Ru4GeSi3 (space group R3) / PET-MAD-S 1.6+D3(BJ) (machine-learned potential) / average volume per atom 13.2 Å3/atom
Pb$_{4}$NiCr$_{3}$ (space group P$\bar{3}$m1, No. 164) / LAK / total magnetic moment per atom 1.37 Bohr magnetons per atom
Co$_{5}$Mn$_{3}$ (space group Im$\bar{3}$m, No. 229) / DFT (PBEsol) (remark: doubtful) / mean density of states in a window of roughly ±0.2 eV centred on E$_{F}$ 1.059 states/eV per atom
BaHfS3 (space group P3m1) / MACE-MPA-0 (machine-learned potential) / formation energy per atom -1.51 eV/atom
PtInPb (space group Imma) / DFT-LDA / density 13.29 g/cc / ⟨d$_{NN}$⟩ 2.784 Å / lattice constant a 5.707 Å / lattice constant b 6.614 Å / cell parameter along the c axis 6.848 Å / mean In-site bond distance (CN = 4) 2.775 Å
MoTi (space group Cmmm, No. 65), P = 4 GPa / DFT-LDA / average volume per atom 14.8 Å3/atom
AlB$_{2}$N$_{2}$Sb (space group Cm, No. 8) / DFT (PBEsol) / average volume per atom 14.9 Å3/atom
AlBaBO$_{3}$F$_{2}$ (space group P$\bar{6}$2c, No. 190), [0001] axis strained by +1.5%, remaining dimensions unchanged / DFT (PBEsol) (remark: doubtful) / directional harmonic mean hole mass ⟨1/m$_{h}$*⟩⁻¹ 4.211 m0
V$_{5}$BaRb$_{4}$O$_{15}$ (space group C2/m, No. 12) / r2SCAN meta-GGA / total magnetic moment per atom 0.04 Bohr magnetons per atom
ordered Ge$_{0.25}$Si$_{0.75}$ (space group P2$_{1}$/m, No. 11), P = 3 GPa / DFT (PBE) / average volume per atom 20.4 Å3/atom
Sr$_{3}$AsSb (space group Pm$\bar{3}$m, No. 221) / DFT (PBEsol) / average volume per atom 38.1 Å3/atom
Ni8GeSi7 (space group Cm), -0.8% biaxial strain in the (001) plane / DFT (PBEsol) (remark: doubtful) / strain energy per atom 1.349 meV atom⁻¹